Computed values

[rev-vdW-DF2] dissociation of Mo((CH3)3CN)2* into Mo((CH3)3CN)* and (CH3)3CN* on Mo(110) (remark: the saddle is mainly another motion than the bond's breaking): molybdenum-carbon distance in the activated complex (bond being broken) = 2.80 Å, abs(ν_imag) at the TS, rigid slab = 53 cm⁻¹, net charge on the adsorbate at the saddle point (Bader partitioning) = -1.52 e, ZPE correction to E_a,fwd = -0.02 eV